Task: estimate the MACE-MPA-0 (machine-learned potential) result for Pd11SiIn4 (C2) (far pair).
Answer: defect pairing energy (negative when pairing is favourable) -0.183 eV